compound; symmetry; system; method; remark; electron effective mass [m₀]; observed
orthorhombic MgZnSnO4; Pmma; -; PBE; -; 0.24; -
orthorhombic ordered PbZr0.5Ti0.5O3; Amm2; ε_biax = +0.75% in the (001) plane; PBE; doubtful; 0.30; -
orthorhombic ordered PbS0.125Se0.875; Pmmm; -; rev-vdW-DF2; doubtful; 0.13; -
19H-silicon carbide; -; -; GFN1-xTB (tight binding); -; 0.62; SiC (phase not stated): electron mass 0.6 m_e
rhombohedral Li2NbVO6; R3; -; PW91; doubtful; 3.42; -
tetragonal ordered Hf0.5Zr0.5GeO4; I-4; -; LDA; -; 0.77; -
ordered In0.75Ga0.25Se0.75S0.25; -; free-standing 2D crystal, strained +1.5% along both in-plane axes; r2SCAN; -; 0.20; -
tetragonal CsPb2I5; I4/mcm; -; PBE; doubtful; 0.36; -
Hf2ZrS6; -; free-standing 2D crystal, strained -1% along both in-plane axes; PBEsol; doubtful; 0.40; -
rhombohedral PbNb2O6 (lead metaniobate); R3; -; PBEsol; doubtful; 3.89; -
orthorhombic Sn5ZnO6; Pmm2; uniaxially strained by -2% along [010]; PBE+D3(BJ); -; 0.49; -
cubic Li2O (lithium oxide); Pn-3m; -; r2SCAN; -; 0.56; -